Within DFT-r2SCAN, Ca3 Ir2 Zn9 in Immm, no. 71 is found to have a width of hyperbolic range of 0.00 eV and a mean interband ε2 from 800 to 2500 nm of 48.
Within DFT-r2SCAN, Ag1 Ba2 Ga1 in P2₁/m, no. 11 is found to have a width of hyperbolic range of 0.00 eV and a mean interband ε2 from 800 to 2500 nm of 30.